First-principles data

Task: estimate the r2SCAN result for the V_O + 2F defect close to the orthorhombic Hf0.5Zr0.5O2(100)/amorphous Al2O3 interface (0.0 Å into the amorphous Al2O3 from interface 1) (remark: one site in one model; a metastable level in HSE06; the glass itself may hold the carrier; includes a wider rearrangement of the stack; the same calculation in HSE06 missed its lab check).
Answer: defect charge transition energy (+1/0) above the valence band edge of orthorhombic Hf0.5Zr0.5O2 0.69 eV